Simulation summary

W2Mo2SSe7 (P3m1, trigonal) was studied in PBE+D3(BJ), where its volume equals 19.4 Å³/atom. Within PBE+D3(BJ), CdHgSSe (P3m1) is found to have a lowest optical phonon at the zone centre (negative if imaginary) of 22.90 cm⁻¹. Ca3P4 (Fdd2) was studied in PET-OMAD-S+D3(BJ) (machine-learned potential), where its energy of formation equals -1.07 eV/atom. TaSi5C6 (P3m1, trigonal) was studied in PBE (remark: doubtful: it includes the strain energy of another functional's geometry), where its energy of formation equals -0.12 eV/atom. Within PBE, rhombohedral LaAlO3 is found to have an energy of formation of -3.32 eV/atom. In the lab, it shows a formation enthalpy of -1801.6 kJ/mol (perovskite, 298 K). Within PET-OMat-S (machine-learned potential), Si8Ge3C3Sn2 (P3m1) (+2% uniaxial strain along [0001]) is found to have a volume of 18.7 Å³/atom. Within PBE, pyrochlore La2Ti2O7 (Fd-3m, cubic) ([110] axis strained uniaxially by +1.5%) is found to have a calculated smallest direct gap of 2.753 eV. When unstrained La2Ti2O7 (P21) is measured, the optical gap is 4.0 eV. A 2D sheet of NdLaBr4 (+6% in-plane biaxial strain) was studied in RPBE (remark: doubtful), where its density of states within about 0.2 eV of the Fermi level equals 0.269 states/eV per atom and its spin polarisation near the Fermi level equals 54.96 %. TeMoO6 (Pmm2, orthorhombic) (at p = 12 GPa) was studied in PBE, where its longest distance from Te to its first shell of neighbours equals 1.895 Å and its change in volume equals -6.525 %. Within HSE06@PBE, Ga3AlP3As (Cm, monoclinic) is found to have a calculated band gap of 2.11 eV. Within PBE, CoPt2NiSi4 (Pm, monoclinic) ((001) biaxial strain, ε = +0.5%) is found to have a longest distance from Co to its first shell of neighbours of 2.838 Å and a strain normal to the (001) plane of -0.437 %. Within r²SCAN, PbCdTe2 (R-3m) (-2.4% uniaxial strain along [0001]) is found to have a mean transverse strain of 0.836 %. Within PBEsol, SnZrTe3 (R3m, rhombohedral) is found to have a calculated band gap of 0.00 eV. Within rigid-ion Morse (force field), Sn2GeSiO8 (Cmm2, orthorhombic) ((001) biaxial strain, ε = +2%) is found to have an energy relative to the unstrained cell of 11.24 meV/atom and a mean in-plane stress, positive in tension of 8.296 GPa. rock-salt NbC (Fm-3m, cubic) (using the NbN cell parameters) was studied in PBEsol, where its bulk modulus equals 391 GPa. Experiment gives unstrained NbC (Fm-3m) a bulk modulus of 296 GPa. Within GLLB-SC, GeSi7C8 (P3m1, trigonal) is found to have a mean electron mass of 0.37 m_e.